Simulation summary

| crystal | space group | case | theory | remark | result |
|---|---|---|---|---|---|
| Si$_{4}$Se$_{5}$SO$_{2}$ | #5 | - | evGW@r2SCAN | - | computed band gap 4.69 eV |
| Au$_{2}$SiSb | #160 | - | r2SCAN-L | - | formation energy per atom 0.19 eV per atom |
| Ba2TiSnO6 | Fm-3m | at 1.5 GPa | PET-OMat-S (machine-learned potential) | - | V/N 13.8 Å^3/atom |
| Sr$_{3}$Sc$_{2}$O$_{6}$ | #139 | -2.4% biaxial strain in the (001) plane | r²SCAN | - | lowest ω$_{opt}$(Γ) (< 0 if imaginary) 80.75 cm-1; ε$_{∞}$ (isotropic average) 3.761; n$_{∞}$ (orientational average) 1.939; n$_{e}$ − n$_{o}$ -0.018 |
| CaTlO$_{6}$Br | #149 | - | HSE06 | - | computed band gap 2.44 eV |
| cubic LaH$_{2}$ | - | +2% biaxial strain in the (110) plane | HISS | - | density of states within about 0.2 eV of the Fermi energy 0.247 states/eV per atom; average band velocity magnitude at E$_{F}$ 6.574 10⁵ m/s; strain energy E$_{s}$ 5.460 meV/atom; average in-plane stress (tensile positive) 2.852 GPa |
| rhombohedral Al$_{4}$C$_{3}$ | - | -1.2% uniaxial strain along [11-20] | HSE06 | - | computed direct band gap 2.863 eV |
| YMnIr$_{2}$Al | #119 | - | HSEsol | not the ground state | density of states within about 0.2 eV of the Fermi energy 0.392 states/eV per atom; spin polarization near the Fermi level -11.74 %; maximum site-projected spin moment 4.011 Bohr magnetons |
| Nb5Fe | P4/mmm | - | LDA | - | V/N 16.1 Å^3/atom |
| AlBN$_{2}$ | #156 | +6.75% shear strain between [11-20] and [1-100] | HSE06+BSE | - | refractive index at λ = 589 nm from the Bethe–Salpeter equation 2.298 |
| AuCrSe$_{2}$ | #160 | - | LDA | - | magnetic moment per atom 0.75 μB/atom |
| Cu$_{2}$GaAlSeS$_{3}$ | #1 | - | HSE06 | - | computed band gap 2.38 eV |
| SrPd2Au | R-3m | - | r²SCAN | - | V/N 22.8 Å^3/atom |
| Ba$_{2}$ZrTaO$_{6}$ | #225 | - | rMS-RPBEl | - | computed band gap 0.00 eV |
| LiHg$_{2}$TlSeS$_{3}$ | #8 | - | PBEsol | - | electron effective mass 0.06 mₑ |
| Hf$_{4}$GaPC$_{2}$ | #187 | - | PET-MAD-S 1.6 (machine-learned potential) | - | single-crystal elastic constant C44 133.1 GPa; ν (Hill average) 0.198; polycrystalline longitudinal elastic wave velocity v$_{l}$ 5.302 km/s; transverse acoustic velocity v$_{T}$ in polycrystalline form 3.254 km/s; Debye temperature derived from elastic moduli 428.0 K |